Simulation summary

Q: What does PBEsol give for Hf<sub>2</sub>MnCdC (P4/mmm, No. 123)?
A: The Debye temperature from elastic wave velocities is 370.8 K.

Q: What does PBEsol give for PtPdCuGa (P4mm, No. 99)?
A: The Debye temperature from elastic wave velocities is 302.4 K.

Q: What does PBEsol give for U<sub>2</sub>PN<sub>2</sub> (P-3m1, No. 164)?
A: The Debye temperature from elastic wave velocities is 383.0 K.

Task: estimate the PBEsol result for Cr5Fe (Cmmm).
Answer: Debye temperature from elastic wave velocities 588.8 K

Task: estimate the GFN1-xTB (tight binding) result for Al4GaP3As2 (Cm).
Answer: Debye temperature from elastic wave velocities 390.9 K

Q: What does MACE-MPA-0 (machine-learned potential) give for Al<sub>3</sub>S<sub>4</sub> (Fd-3m, No. 227)?
A: The Debye temperature from elastic wave velocities is 449.2 K.

Task: estimate the ADP (force field) result for TaCu<sub>5</sub> (P-62m, No. 189) (remark: doubtful: it relaxed to a cell whose proportions differ from the given one's by over 8%).
Answer: Debye temperature from elastic wave velocities 342.3 K

Task: estimate the SevenNet-0 (machine-learned potential) result for In4BPAs4 (Imm2).
Answer: Debye temperature from elastic wave velocities 198.8 K

Task: estimate the PBEsol result for KAlBiH (P3m1).
Answer: Debye temperature from elastic wave velocities 208.0 K

Task: estimate the MACE-MPA-0 (machine-learned potential) result for ordered AlP<sub>0.5</sub>As<sub>0.5</sub> (Pmn2<sub>1</sub>, No. 31).
Answer: Debye temperature from elastic wave velocities 416.2 K

Task: estimate the PBEsol result for VRhTe (F-43m, No. 216).
Answer: Debye temperature from elastic wave velocities 221.1 K

Task: estimate the MACE-MPA-0+D3(BJ) (machine-learned potential) result for Al<sub>6</sub>As<sub>5</sub>Sb (Pm, No. 6).
Answer: Debye temperature from elastic wave velocities 338.9 K

Q: What does PBEsol give for NaAu<sub>3</sub>ZrSe<sub>2</sub>S<sub>2</sub> (Cmm2, No. 35)?
A: The Debye temperature from elastic wave velocities is 171.2 K.

Task: estimate the PBEsol result for ordered Ba<sub>0.5</sub>Sr<sub>0.5</sub>ZrO<sub>3</sub> (Pmm2, No. 25).
Answer: Debye temperature from elastic wave velocities 513.9 K

Q: What does PET-OMAD-S (machine-learned potential) give for ordered Ga<sub>0.625</sub>Al<sub>0.375</sub>P (Amm2, No. 38)?
A: The Debye temperature from elastic wave velocities is 431.7 K.

Task: estimate the MACE-MPA-0 (machine-learned potential) result for Ag<sub>3</sub>InAl<sub>2</sub>Se<sub>6</sub> (I-42d, No. 122).
Answer: Debye temperature from elastic wave velocities 192.2 K

Q: What does r²SCAN give for SrEu<sub>4</sub>Ag<sub>5</sub> (P4/mmm, No. 123)?
A: The Debye temperature from elastic wave velocities is 168.2 K.

Task: estimate the PET-MAD-S 1.6 (machine-learned potential) result for HfPtGe (P6<sub>3</sub>mc, No. 186).
Answer: Debye temperature from elastic wave velocities 251.2 K

Q: What does HSE06 give for La<sub>2</sub>LuSn<sub>2</sub> (Immm, No. 71)?
A: The Debye temperature from elastic wave velocities is 242.6 K.

Q: What does PBEsol give for Ac<sub>2</sub>SH<sub>4</sub> (R-3m, No. 166)?
A: The Debye temperature from elastic wave velocities is 309.2 K.

Task: estimate the PBEsol result for CuMn<sub>2</sub>NbO<sub>6</sub> (R3, No. 146).
Answer: Debye temperature from elastic wave velocities 423.8 K

Task: estimate the PBEsol result for Lu6Se5 (C2/m) (on the lattice of Sc6Se5).
Answer: Debye temperature from elastic wave velocities 250.4 K

Q: What does r²SCAN give for Ca2Pt2Hg (Immm) (on the lattice of Ca2Pt2Zn)?
A: The Debye temperature from elastic wave velocities is 209.2 K.

Task: estimate the PBEsol result for TaW<sub>5</sub>Re (Fmm2, No. 42).
Answer: Debye temperature from elastic wave velocities 354.2 K